First-principles data

Crystal & Symmetry & System & Theory & Remark & Isotropic ⁷³Ge hyperfine constant [MHz] & Anisotropic ⁷³Ge hyperfine coupling constant b (A∥ = a + 2b) [MHz] \\
\hline
zinc-blende SiGe & F-43m & Cu on Si's site, an ordered alloy, charge -2, spin 1/2, about Cs symmetry, nucleus: Ge with 1 Cu at 2.36 Å and 3 Si at 2.38 to 2.41 Å, with the most spin & PBEsol on HSE06 geometries & the isotropic part lacks core polarization & -65.7 & -7.35 \\
α-quartz GeO2 & P3121 & vacancy of O next to a vacancy of O, charge -1, spin 1/2, about C2 symmetry, nucleus: Ge with 2 O at 1.83 Å, with the most spin & HSE06 hybrid DFT & the isotropic part lacks core polarization & -494 & -9.14 \\
germanium & - & interstitial Ge, at the measured lattice, charge +1, spin 1/2, about Cs symmetry, nucleus: Ge with 4 Ge at 2.41 to 2.45 Å, 2.41 Å from the atom with the most spin & DD-PBE0 on HSE06 geometries & this charge is never the stable one; the isotropic part lacks core polarization & -15.8 & -2.64 \\